Simulation summary

compound & space group & case & functional & remark & result \\
\hline
NaCu2NbS4 & Ama2 & - & r2SCANh & - & magnetization M 0.00 μB/atom \\
Co3Ga3Ge & R-3m & - & OFR2 & - & enthalpy of formation -0.17 eV atom⁻¹ \\
Fe5Ni2 & I4/mmm & (105) surface & r2SCAN & - & surface energy per unit area 2.42 J/m² \\
sphalerite-type CdSe & - & - & r2SCAN+rVV10, under hydrostatic pressure & - & bulk modulus B under hydrostatic conditions 54 GPa \\
SrTi(BO3)2 & R-3 & - & DD-r2SCANH with spin-orbit coupling & - & computed electronic band gap 6.11 eV \\
Y2Ru & I4/mcm & - & r2SCAN+DMFT at 600 K with a fixed double counting, paramagnetic & - & energy gap from paramagnetic DMFT 0.0 eV; mass enhancement m*/m from DFT+DMFT 1.02; instantaneous local moment (DFT+DMFT) 1.421 Bohr magnetons \\
Cu3ScO6 & Cmmm & - & r2SCAN+U & - & bulk elastic modulus 191 GPa \\
TiV2C2 & Immm & - & r2SCAN & - & crystal density 5.22 g/cc; energy relative to competing phases 13 meV/atom; cohesive energy of the solid 6.58 eV atom⁻¹; density of states at the Fermi energy 0.36 per eV per atom \\
orthorhombic perovskite NdScO3 & - & - & r2SCAN & - & bulk elastic modulus 174 GPa \\
rock-salt SrS(100) surface & Fm-3m & - & r2SCAN+rVV10 & - & VBM depth below vacuum 4.77 eV \\
TmNiAl2 & Cmcm & - & r2SCAN & 4f moments left out & magnetization M 0.00 μB/atom \\
CsSrPO4 & P21/m & - & HSE06 & - & computed electronic band gap 6.50 eV \\